Simulation summary

Task: estimate the r²SCAN result for S substituting for Sc at the Σ5 (310)[001] symmetric tilt grain boundary in L1_2-Al3Sc (most stable site, one solute atom per 1.06 nm²).
Answer: shortest S-Al distance from the solute 2.37 Å, shortest S-Sc distance from the solute 2.57 Å, atoms-in-molecules (AIM) charge of the S solute atom -1.88 e and volume of the Voronoi polyhedron around the S solute 17.4 Å^3